Simulation summary

rhombohedral AlCr$_{4}$O$_{12}$ in R3c; r2SCAN+U; heat of formation: -2.0 eV/atom
trigonal CuGeC in P$\bar{3}$m1; r2SCAN meta-GGA; heat of formation: 0.3 eV/atom
monoclinic Ba$_{5}$Zr$_{2}$P$_{3}$ in P2$_{1}$/c; r2SCAN meta-GGA; heat of formation: -0.9 eV/atom
Ni7Fe22O40 in P-1; r2SCAN+U; heat of formation: -1.6 eV/atom
triclinic MnZrGeN$_{3}$ in P1; r2SCAN meta-GGA; heat of formation: -0.9 eV/atom
CuMgMnPtSe4 in P-3m1; r2SCAN+rVV10; heat of formation: -0.7 eV/atom
tetragonal NiTaO$_{4}$ in I4$_{1}$md; r2SCAN+U; heat of formation: -2.2 eV/atom
tetragonal Ag$_{2}$CrSi in I4/mmm; r2SCAN meta-GGA; heat of formation: 0.1 eV/atom
CuMgAlTe3 in P3m1; r2SCAN+rVV10; heat of formation: -0.5 eV/atom
monoclinic YAl$_{3}$S$_{6}$ in C2/c; r2SCAN+rVV10; heat of formation: -1.5 eV/atom
Pt4Si in P-421c; r2SCAN meta-GGA; heat of formation: -0.4 eV/atom
orthorhombic W$_{3}$Sn$_{2}$ in Pmmn; r2SCAN meta-GGA; heat of formation: 0.1 eV/atom
monoclinic Li$_{2}$Zn$_{4}$Co$_{2}$Mn$_{3}$TiO$_{16}$ in P2$_{1}$; r2SCAN+U; heat of formation: -2.0 eV/atom
tetragonal ZnWSiN$_{4}$ in P4$_{1}$22; r2SCAN meta-GGA; heat of formation: -0.4 eV/atom
In4SnSb2Se in I-42m; r2SCAN+rVV10; heat of formation: -0.2 eV/atom
hexagonal SrC$_{3}$ in P6$_{3}$/mmc; r2SCAN+rVV10; heat of formation: -0.1 eV/atom
K3BaNb2Mo2O12 in Fdd2; DFT (PBEsol); heat of formation: -2.5 eV/atom
monoclinic ordered Ge$_{0.4}$Si$_{0.6}$Se in C2/m; r2SCAN+rVV10; heat of formation: -0.2 eV/atom
monoclinic Cu$_{2}$NiWS$_{6}$ in P2$_{1}$; r2SCAN+rVV10; heat of formation: -0.5 eV/atom
triclinic BeInAl$_{2}$SiN$_{5}$ in P1; HSE06 hybrid DFT; heat of formation: -1.1 eV/atom
CsCl-type cesium bromide in Pm$\bar{3}$m; r2SCAN meta-GGA; heat of formation: -2.0 eV/atom; vs measured: formation enthalpy = -395 kJ/mol, or -2.05 eV/atom (298 K)
monoclinic BeB$_{2}$C in C2; r2SCAN meta-GGA; heat of formation: 0.1 eV/atom
triclinic Mn$_{7}$Fe$_{16}$O$_{32}$ in P$\bar{1}$; r2SCAN+U; heat of formation: -1.8 eV/atom
orthorhombic VMn$_{2}$C in Pnma; r2SCAN meta-GGA; heat of formation: -0.1 eV/atom
orthorhombic Cr$_{2}$InSi in Amm2; r2SCAN meta-GGA; heat of formation: 0.2 eV/atom
trigonal BiRu$_{3}$O$_{9}$ in P3c1; r2SCAN+rVV10; heat of formation: -1.0 eV/atom
monoclinic RuWO$_{4}$ in P2$_{1}$; r2SCAN meta-GGA; heat of formation: -1.8 eV/atom
CoMoF7 in P-1; HSE06+D3; heat of formation: -2.5 eV/atom
rhombohedral Cs$_{2}$NaH in R$\bar{3}$m; r2SCAN+rVV10; heat of formation: -0.1 eV/atom
CuZnAuS2 in R3m; r2SCAN meta-GGA; heat of formation: -0.4 eV/atom
Mn3TiO6 in P31m; r2SCAN+U; heat of formation: -2.3 eV/atom
Ba3SrO3 in C2/m; r2SCAN meta-GGA; heat of formation: -2.4 eV/atom